K2CaTiO4 (Pmn2_1)
functional: r2SCAN
computed minimum direct energy gap: 4.09 eV

C40H32N2O2 (C2)
functional: HSE06
computed minimum direct energy gap: 2.89 eV
computed SOC-corrected band gap: 2.84 eV

C10H6Te2 (P-1)
functional: HSE06
computed minimum direct energy gap: 2.72 eV
computed SOC-corrected band gap: 2.61 eV
computed minimum vertical band gap in the presence of SOC: 2.72 eV

Na2LiZnBr5 (Cmc2_1)
functional: HSE06
computed minimum direct energy gap: 4.58 eV
computed SOC-corrected band gap: 4.46 eV
computed minimum vertical band gap in the presence of SOC: 4.46 eV